Simulation summary

crystal; space group; system; method; remark; result
orthorhombic zinc germanium nitride; Pna21; oxygen incorporated on the nitrogen sublattice, site 4a at 0.1 0.14 0.39; HSE06; -; "trap level Et − Ev (+1/0) 3.22 eV; trap depth Ec − Et (+1/0) 0.03 eV"
CdAg2SiSe2S2; C2; cadmium vacancy defect; DD-RSH-CAM; further charges may be stable; "trap level Et − Ev (+2/0) 0.22 eV; trap depth Ec − Et (+2/0) 1.93 eV; trap level Et − Ev (0/−2) 0.82 eV; trap depth Ec − Et (0/−2) 1.34 eV"